DFT results

MgCd2Zn3Se6 (magnesium cadmium zinc selenide) (P3m1) by r2SCAN meta-GGA -> conduction-band effective mass 0.13 m0
RbMgTlF4 (rubidium magnesium thallium fluoride) (I4mm) by mBEEF -> conduction-band effective mass 0.67 m0